Calculated properties

Within r2SCAN+rVV10, C16H12ClFN2 (space group P-1) is found to have an average Bader charge of C of 0.15 e, an average Bader charge of H of 0.10 e, an average Bader charge of N of -1.31 e, an average Bader charge of Cl of -0.23 e and an average Bader charge of F of -0.70 e.
Sn2SrS3 (space group P2_1/c) was studied in r2SCAN+rVV10, where its average Bader charge of Sr equals 1.54 e, its average Bader charge of Sn equals 1.02 e and its average Bader charge of S equals -1.19 e.
Ti2Mg2CaO7 (space group Cmc2_1) was studied in r2SCAN, where its average Bader charge of Ca equals 1.59 e, its average Bader charge of Mg equals 1.76 e, its average Bader charge of Ti equals 2.33 e and its average Bader charge of O equals -1.39 e.
NbZrSc2N4 (space group P2/m) was studied in r2SCAN, where its average Bader charge of Sc equals 1.80 e, its average Bader charge of Zr equals 2.08 e, its average Bader charge of Nb equals 1.88 e and its average Bader charge of N equals -1.89 e.